Simulation summary

## NaLiBe2P2 (sodium lithium beryllium phosphide) in No. 164
PET-OMat-S (machine-learned potential) results
ΔH_f: -0.5 eV per atom

## Mg6Al2N (magnesium aluminum nitride) in No. 225
PET-OMAD-S (machine-learned potential) results
ΔH_f: -0.2 eV per atom

## Tl2K2Se3S in No. 42
DFT-LDA results
ΔH_f: -0.7 eV per atom

## Cs2SiAs2 in No. 72
GGA-PBEsol results
ΔH_f: -0.5 eV per atom